Computed values

At the r2SCAN level, AgTeF6 in #163 shows a states at the Fermi level of 0.24 per eV per atom.

At the r2SCAN level, the Ag-Ga-Bi compound Ag2Ga2Bi in #139 shows a states at the Fermi level of 0.39 per eV per atom.

At the r2SCAN level, CePuH4 in P4/mmm shows a states at the Fermi level of 0.18 per eV per atom.

At the r2SCAN level, LaAuSn2 in P21/m shows a states at the Fermi level of 0.19 per eV per atom.

At the r2SCAN level, the Ta-Mn-Ru-Ir compound TaMnRuIr in #216 shows a states at the Fermi level of 0.12 per eV per atom.

At the r2SCAN level, the Sc-Mg-Cu compound Sc2Mg3Cu4 in #164 shows a states at the Fermi level of 0.56 per eV per atom.

According to r²SCAN+rVV10, ordered La2BiSb0.5As0.5 in #10 has a states at the Fermi level of 0.071 per eV per atom.

At the r2SCAN level, the W-Ni-Rh compound WNi3Rh4 in #51 shows a states at the Fermi level of 1.03 per eV per atom.